With MACE-MPA-0+D3(BJ) (machine-learned potential), we obtain for TiSn₃Se₈ [P3̄m1, #164] (+2% [11̄00] uniaxial strain, lateral dimensions fixed) a strain energy of 2.886 meV/atom and a tension-positive uniaxial stress of 1.828 GPa.